crystal & symmetry & case & method & result \\
\hline
TiO$_{2}$-II & - & substitutional phosphorus impurity at the titanium site ($\mathrm{P_{Ti}}$), 1-in-16 replacement & r²SCAN+D3(BJ)-ATM & substitution energy E$_{sub}$ 5.39 eV \\
Bi1 La6 Sn1 & No. 123 & neutral lanthanum vacancy ($\mathrm{V_{La}}$) (next to 4 Bi and 8 La), periodic cell with 32 atoms & r²SCAN & mean radial shift ⟨Δr⟩ of the defect's first neighbours (negative if inward) -0.092 Å; greatest distance moved by any host atom 0.163 Å \\
Br6 Na1 Rb2 Sc1 & No. 87 & neutral bromine interstitial ($\mathrm{Br_{i}}$), periodic cell with 30 atoms & r²SCAN & net spin magnetic moment per cell 1 Bohr magnetons; highest spin magnetic moment among all atomic sites 0.381 Bohr magnetons \\
Pb6 S1 Se5 & No. 189 & - & GGA-PBEsol & formation energy -0.49 eV atom⁻¹ \\